reaction [Sn(H$_{2}$O)$_{5}$]²⁺ + NH$_{2}$OH ⇌ [Sn(NH$_{2}$OH)(H$_{2}$O)$_{4}$]²⁺ + H$_{2}$O in aqueous solution, ligand, in any protonation state: hydroxylamine
functional: r2SCAN-D4/SMD//B3LYP-D4 with 12 explicit outer waters
remark: the same calculation in ωB97M-V/SMD missed its lab check; the method's mean absolute error on like measurements is 2.9 log units
log10 of the association constant at 25 °C: 0.1

clean GaN(10$\bar{1}$0), band of the antisymmetric Ga-N stretch of N bonded to three Ga and Mo (the 3rd highest in wavenumber of 3 such; one mode per cell) at the reacting site after the step MoO2Cl2 → MoO2Cl* + Cl*, cell area 1.0 nm²
functional: rev-vdW-DF2
remark: not checked against measurements; the product may have lower forms
IR intensity per cell with the field normal to the surface: 13 km/mol

monoclinic ZrO$_{2}$, $\mathrm{Ca_{Zr}}$-$\mathrm{Si_{Zr}}$ complex, charge state -2
functional: r²SCAN
O QTAIM charge (single atom, 3.9 Å from the defect centre, higher-valued of 2 site types there): -1.30 e
Bader atomic charge at a single O site (distance to defect centre: 4.3 Å): -1.31 e

V(110)/w-Al$_{0.75}$Sc$_{0.25}$N(0001)/V(110) capacitor in short circuit, 8 ML (cation planes), zigzag-chain ordering of the minority cation, bcc V coherently strained to the film, one domain
functional: PBEsol on r2SCAN+rVV10 geometries
remark: the same calculation in HSE06 missed its lab check; the electrode is strained by up to 5.3%; an interface reacted
electron barrier Φ$_{e}$ at the interface with negative bound polarization charge: 0.93 eV
electron barrier height for polarization directed toward the interface: 1.44 eV
hole barrier height for polarization directed away from the interface: 2.70 eV
Φ$_{p}$ (P pointing toward the interface): 2.19 eV

Ru (P63/mmc), defect pair of silicon and off-center chlorine, each replacing one ruthenium atom,, 96-site supercell, pair separation 3.61 Å, lattice-site separation 3.79 Å, 2 common host neighbors, Cl coordinated by 3 Ru
functional: r²SCAN
remark: this method missed its lab check on indium's pairs in Cu and Ag; may include binding to the vacancy beside Cl; the interaction reaches far, so further shells and periodic images may matter
binding energy (positive for attraction): -0.079 eV

Si$_{52}$N$_{56}$H$_{16}$ supercell representing Si-rich amorphous SiN:H with 13 at% H, reaction Si-Si + H2 → Si-H + H-Si of one molecule with one Si-Si bond, at one 2.37 Å bond picked for a low product, with the attacked Si bonded to 3 N and 1 Si, and the leaving Si to 3 N and 1 Si at angles of 98°, 98° and 117° to the bond, before the molecule comes
functional: r2SCAN+rVV10
remark: the glass is a bond-switching model
QTAIM charge of the attacked Si center: 2.43 e
q$_{Bader}$(leaving Si): 2.12 e

amorphous SiO$_{2}$ (densified) containing one interstitial Ni atom, charge state q = -1, electron chemical potential at midgap, average over the cells' most stable sites
functional: PBEsol on r2SCAN geometries
remark: not checked against measurements; the glass is a bond-switching model
solution energy with bulk nickel as the reference state: 4.86 eV
solution energy relative to a free Ni atom: -0.60 eV

cubic ZnS (F$\bar{4}$3m), S-site P at the 30° Zn-core Shockley partial, Burgers vector 1/6⟨112⟩, line along ⟨110⟩, glide plane (111), core structure: glide set, unreconstructed, one defect per 15.2 Å of line
functional: r²SCAN
nearest-neighbor distance of P in bulk, q = -1: 2.26 angstrom
q_Löwdin(P), bulk, defect charge -1: -1.49 e

cubic Rh (Fm$\bar{3}$m), F-O complex (off-center substitutional F at the Rh site, interstitial O), 108-atom host supercell
functional: r²SCAN
F–O interatomic distance (most energetically favourable geometry identified): 2.22 angstrom

Al(N(CH$_{3}$)$_{2}$)F$_{2}$ on the Al-terminated NiAl(100) surface
functional: RPBE//rev-vdW-DF2
remark: the same calculation in rev-vdW-DF2 missed its lab check on binding energies
ΔG$_{ads}$ (harmonic approximation, 200 °C, 10 Pa): -0.60 eV
ΔG$_{ads}$ (harmonic approximation, 300 °C, 10 Pa): -0.32 eV
ΔG$_{ads}$ (harmonic approximation, 400 °C, 10 Pa): -0.03 eV

γ-InSe (R3m) with As on 3.12% of the Se sites (5.3×10²⁰ cm⁻³), bulk layered crystal, periodic array of neutral dopants, site beside 3 In (in its layer's lower half, along z), at the undoped r2SCAN+rVV10 lattice, site symmetry 3m, no spin-orbit coupling
functional: TASK on r2SCAN+rVV10 geometries
remark: not checked against measurements; another form is close in energy, and other methods may prefer it
energy difference between the valence band edge and the Fermi level (E$_{v}$ − E$_{F}$): 0.278 eV
E$_{CBM}$ − E$_{F}$: 1.668 eV

gaseous InCpMe2, name: (cyclopentadienyl)dimethylindium
functional: binary-encounter-Bethe (BEB) theory on Hartree-Fock orbitals with an ωB97M-V threshold
remark: this method missed its lab check
maximum of the total ionization cross section σ$_{ion}$(E) for electron collisions: 21.4 Å²

ordered Hf$_{0.5}$Zr$_{0.5}$O$_{2}$ (Pc), $\mathrm{La_{Zr}}$, net spin moment: 2 μB for charge +1, 1 μB for charge 0
functional: HSE06 + one-dimensional multiphonon theory
remark: the same atoms are lower as another defect; the host also self-traps holes; from an extrapolated curve; such values missed their lab check badly, and real capture can be far faster
direct NMP hole capture cross section, 300 K, charge state 0: 2.8e-15 cm²
direct NMP hole capture cross section, 150 K, charge state 0: 1.9e-15 cm²
direct NMP hole capture cross section, 450 K, charge state 0: 3.5e-15 cm²
nonradiative hole capture coefficient at 300 K, direct multiphonon emission, for a centre initially in charge state 0: 2.1e-08 cm³/s
local Arrhenius activation energy of the cross-section for capturing a hole at charge 0, near 300 K: 0.02 eV

F on O's site in amorphous In-Ga-Zn oxide (In:Ga:Zn = 3:2:1)
functional: HSE06
remark: a learned potential made the glass; not checked against measurements; a lower hop is often missed; one hop doesn't show how mobile it is
spread (standard deviation) across sites of the lowest one-hop diffusion barrier of F, charge +1: 0.51 eV

4H-SiC (P6$_{3}$mc), pair made of a fluorine atom occupying a carbon lattice site and a vanadium atom occupying a silicon lattice site, lowest formation energy configuration for each q
functional: HSE06
remark: not checked against measurements
lowest principal elastic dipole moment at charge 0 (positive sign: defect expands the lattice): -1.2 eV
intermediate eigenvalue of the elastic dipole tensor in charge state 0 (positive for lattice expansion): 11.6 eV
P$_{1}$ in the 0 charge state (elastic dipole principal values ordered P$_{1}$ ≥ P$_{2}$ ≥ P$_{3}$, positive for dilatation of the crystal): 29.3 eV

dissociation of adsorbed CH$_{3}$ into CH$_{2}$* and H* on Al-terminated Ni$_{2}$Al$_{3}$(10$\bar{1}$1)
functional: RPBE//rev-vdW-DF2
remark: not checked against measurements
ΔE$_{rxn}$ (species adsorbed separately): 0.02 eV

N on O's site near the interface of amorphous HfO2 on amorphous InGaZn4O7, 6.5 Å into the amorphous InGaZn4O7 from interface 2, at a site bonded to 1 Ga + 1 In + 2 Zn
functional: TASK
remark: one site in one model; a metastable level in HSE06; includes a wider rearrangement of the stack; not converged with the cell's size; an unsure charge correction; the same calculation in HSE06 missed its lab check
+5/+4 trap level above the valence band edge of amorphous InGaZn$_{4}$O$_{7}$: 1.16 eV

α-quartz SiO$_{2}$, $\mathrm{Hf_{Si}}$-$\mathrm{Mg_{Si}}$ complex, lowest formation energy configuration for each q
functional: DD-r2SCAN
remark: the pair may not be bound; not checked against measurements
relaxation volume in charge state -2 with the Fermi level at the valence band maximum: 36.0 Å3
defect relaxation volume in charge state -2 at E$_{F}$ = E$_{CBM}$: -5.3 Å3
dE_f/dε_∥ ((001) biaxial strain, tension positive, charge state -2, E$_{F}$ = E$_{VBM}$): -195 meV/%
lowest slope of formation energy vs. tensile strain among defect orientations, uniaxial stress along [100], charge -2, Fermi level at the valence band maximum: -128 meV/%
maximum strain derivative of the defect formation energy over orientations, uniaxial tension along [100], charge state -2, Fermi level at the VBM: -39 meV/%

gaseous SiCl3(NCO), name: trichloro(isocyanato)silane
functional: binary-encounter-Bethe (BEB) theory on G0W0 levels//ωB97X-D3(BJ)
remark: not checked against measurements
σ$_{ion}$ (total, electron impact, 12 eV): 0.00774 Å²
σ$_{ion}$ (total, electron impact, 15 eV): 1.41 Å²
σ$_{ion}$ (total, electron impact, 20 eV): 5.06 Å²
σ$_{ion}$ (total, electron impact, 30 eV): 10.5 Å²
σ$_{ion}$ (total, electron impact, 50 eV): 15.3 Å²
σ$_{ion}$ (total, electron impact, 70 eV): 16.4 Å²

wurtzite AlN (P63mc), Hf on Al's site next to interstitial H, charge +1, spin 1/2, about Cs symmetry, nucleus: Al with 4 N at 1.88 to 1.90 Å, 3.91 Å from the atom with the most spin, mean of 2 alike
functional: HSE06
remark: this charge is never the stable one
spin density integrated over the atom's Voronoi cell: 0.013 electrons
PAW-sphere s spin population of the atom: 0.003 electrons
site-projected net spin of p character (PAW sphere): 0.007 electrons
atomic d spin population ρ$_{d}$ (PAW sphere): 0.002 electrons

(2×1) Si(100) with one chlorine atom chemisorbed on each atom of the surface dimers, etch step (*Si)SiCl3 + H2O(g) → *SiH + SiCl3(OH)(g) (H2O breaking the last Si-Si back bond; once the site has reacted with 2 Cl2), 1.18 nm² surface cell
functional: HSE06-D3(BJ)//r2SCAN+rVV10
remark: r2SCAN+rVV10 missed its lab check on barriers; includes the strain of a crowded layer; may include the relief of strain in an etched pit; the saddle covers only part of the step; the saddle may be that of another motion
reverse activation barrier with respect to the adsorbed final state: 3.79 eV

Si dangling bond with two Si and one O back bonds near the Si(001)/HfSiO$_{4}$ interface, 0.7 Å into the Si from interface 1, the upper (001) face of Si against HfSiO4, total charge 0, reaction: Si-H + HF → Si-F + H2
functional: HISS
remark: one path at one site in one model; not checked against measurements
relative energy of the initial configuration (zero: neutral passivated defect alone + gaseous HF): 0.20 eV
saddle-point energy measured from the neutral passivated site and a gas-phase HF molecule at infinite separation: 0.84 eV
final-state energy relative to the isolated neutral passivated site and gas-phase HF: -0.84 eV
ΔE$_{rxn}$ (separated reactants → separated products): -1.12 eV

tetragonal ordered Ga$_{0.5}$Al$_{0.5}$Sb (P$\bar{4}$m2), $\mathrm{Ag_{i}}$, atomically ordered alloy, each species in equilibrium with its pure elemental phase
functional: HSE06
remark: a lower state may be missing; not checked against measurements
energy of defect formation with the Fermi level at the gap centre: 1.26 eV
stable charge state q at midgap E$_{F}$: 1 e
E$_{form}$ at the VBM (q = +1): 0.71 eV

Zn6 cluster on Ir(111), before reaction with the surface
functional: PBEsol
remark: the same calculation in r2SCAN+rVV10 missed its lab check
ΔE(upright or heaped − flat-lying): 0.87 eV